Calculated properties

AlMe2Cl adsorbed on β-Si3N4(10-10) with 4.5 NH2 and 4.5 NH per nm², coverage 0.76 per nm², intact by rev-vdW-DF2//r²SCAN+rVV10 (remark: not checked against measurements) => E_ads (vs. ½ [AlMe2Cl]2) -1.17 eV
AlMe2Cl adsorbed on bare WC(0001), ending in W, adsorbed as the whole molecule, 1.14 per square nanometre by rev-vdW-DF2 (remark: the same calculation in r2SCAN+rVV10 missed its lab check; at best metastable, as a reacted form is lower in r2SCAN+rVV10) => E_ads (vs. ½ [AlMe2Cl]2) -1.50 eV
AlCl3 adsorbed on bare monoclinic HfO2(001), coverage 0.95 per nm², intact by rev-vdW-DF2//r²SCAN+rVV10 (remark: not checked against measurements; the surface is metastable, as it has a lower form; at best metastable, as a reacted form is lower in r2SCAN+rVV10) => E_ads (vs. ½ Al2Cl6) -2.44 eV
AlCl3 adsorbed on AlN(10-10), with one NH2 on each top Al and one H on each top N, coverage 1.08 per nm², intact by HSE06-D3//r²SCAN+rVV10 (remark: not checked against measurements) => E_ads (vs. ½ Al2Cl6) -1.96 eV
single CH4 molecule on freestanding monolayer h-BN with a pore formed by removing one N atom and its three neighbors and replacing the 6 edge atoms with O by rev-vdW-DF2 on r²SCAN+rVV10 geometries (remark: r2SCAN+rVV10 missed its lab check on the few such cases measured) => physisorption energy E_phys (negative if exothermic) -0.145 eV
AlMe2Cl adsorbed on α-cristobalite SiO2(101) with 2.4 OSiMe3 and 2.4 OH per nm², adsorbed as the whole molecule, 0.61 per square nanometre by ωB97M-V//r²SCAN+rVV10 (remark: not checked against measurements; distant slab atoms move, so it may depend on the cell's size; one of several forms of this termination) => E_ads (vs. ½ [AlMe2Cl]2) -0.61 eV
AlMe3 adsorbed on GaN(10-10), with one OH on each top Ga and one H on each top N, adsorbed as the whole molecule, 1.01 per square nanometre by RPBE-D3//r²SCAN+rVV10 (remark: not checked against measurements) => E(adsorbate/surface) − E(surface) − ½E(Al2Me6) -0.81 eV
AlMe2Cl adsorbed on bare bixbyite Y2O3(111), adsorbed as the whole molecule, 0.52 per square nanometre by rev-vdW-DF2//r²SCAN+rVV10 (remark: not checked against measurements; partly dissociated, with a bond stretched by over 18%) => E_ads (vs. ½ [AlMe2Cl]2) -2.60 eV
AlMe3 adsorbed on TiN(111), with a full layer of O in the places of the next N, coverage 1.08 per nm², intact by r²SCAN+rVV10 (remark: not checked against measurements; an idealized termination; at best metastable, as a reacted form is lower in r2SCAN+rVV10; a bond of the surface opens) => E(adsorbate/surface) − E(surface) − ½E(Al2Me6) -0.54 eV
H-capped (2×2) InP(001), reaction InCH3(g) → InCH3* (adsorption of a growth species), one H on each dimer, 1.39 nm² cell by rev-vdW-DF2//r²SCAN+rVV10 (remark: not checked against measurements) => adsorption energy (negative if bound) -0.78 eV
BH3 adsorbed on H-terminated Si(100)-(2×1) with one H per dimer atom, adsorbed as the whole molecule, 0.85 per square nanometre by ωB97M-V//r²SCAN+rVV10 (remark: not checked against measurements) => E_ads (vs. ½ B2H6) 0.26 eV
chlorine atom adsorbed on the (111) surface of iridium, chlorine in the energetically favored site, area density 1.7 nm⁻² by RPBE on rescaled rev-vdW-DF2 geometries (remark: the same calculation in rev-vdW-DF2 missed its lab check on pure metals) => adsorption energy (Cl taken from gaseous HCl minus ½ H2, negative if exothermic) -0.38 eV